compound & space group & system & theory & remark & result \\
\hline
Ru2Al3 & I4/mmm & Bi migration by the vacancy mechanism, on Al's site, paired with a vacancy of Al & RPBE on r2SCAN geometries & not checked against measurements; an upper bound; activation energies built on it missed their lab check & in-plane migration barrier, (001) plane 1.69 eV; upper bound on the migration barrier for three-dimensional diffusion 3.68 eV; highest saddle-point energy for solute jumps, relative to the most stable solute–vacancy pair 0.87 eV \\
migration of the complex of substitutional Cl and a vacancy on Al sites along the Σ3 (111) symmetric tilt grain boundary about [1-10] in CsCl-structured IrAl & - & - & DFT (PBEsol) & not checked against measurements & migration barrier along [1-10] 1.50 eV; migration barrier along [11-2] 1.50 eV; minimum migration barrier over directions, relative to the bulk value -0.81 eV; migration barrier in the easiest direction minus the bulk's, plus the segregation energy -0.73 eV \\
Si$_{2}$Zr & Cmcm & palladium diffusion via vacancies, on Si's site, paired with a vacancy of Si, axes c < a < b & RPBE on r2SCAN geometries & not checked against measurements; activation energies built on it missed their lab check & in-plane migration barrier, (010) plane 1.26 eV; upper bound on the migration barrier for three-dimensional diffusion 2.19 eV; highest saddle-point energy for solute jumps, relative to the most stable solute–vacancy pair 1.26 eV \\
Al$_{3}$Ni$_{2}$ & P-3m1 & niobium diffusion via vacancies, on Al's site, paired with a vacancy of Al & optB86b-vdW on r2SCAN geometries & not checked against measurements; a lower resting form in this method isn't counted; a structure wasn't relaxed in its final electronic state; an upper bound; activation energies built on it missed their lab check & in-plane migration barrier, (001) plane 0.75 eV; upper bound on the migration barrier for three-dimensional diffusion 1.10 eV; highest saddle-point energy for solute jumps, relative to the most stable solute–vacancy pair 0.75 eV \\